{"formula": "Rh", "sg": "Fm-3m", "case": "in compression along [110], other stresses relaxed", "xc": "DFT (r2SCAN)", "remark": "past the first instability in r2SCAN", "compressive Cauchy stress at a compressive strain of 19% [GPa]": 115.1, "compressive Cauchy stress at a compressive strain of 20% [GPa]": 122.8, "compressive Cauchy stress at a compressive strain of 22% [GPa]": 150.4}
{"formula": "CoAl", "sg": "Pm-3m, cubic", "case": "in compression along [100], other stresses relaxed", "xc": "DFT (r2SCAN)", "remark": "run without spin, though a magnetic state lies lower at the highest stress", "compressive Cauchy stress at a compressive strain of 0.8% [GPa]": 2.39, "compressive Cauchy stress at a compressive strain of 2% [GPa]": 6.39, "compressive Cauchy stress at a compressive strain of 4% [GPa]": 13.8, "compressive Cauchy stress at a compressive strain of 6% [GPa]": 22.2}
{"formula": "PtAl2", "sg": "Fm-3m, cubic", "case": "fluorite-type structure, in compression along [110], other stresses relaxed", "xc": "RPBE", "compressive Cauchy stress at a compressive strain of 0.8% [GPa]": 0.83, "compressive Cauchy stress at a compressive strain of 2% [GPa]": 1.89, "compressive Cauchy stress at a compressive strain of 4% [GPa]": 2.85, "compressive Cauchy stress at a compressive strain of 5% [GPa]": 3.15}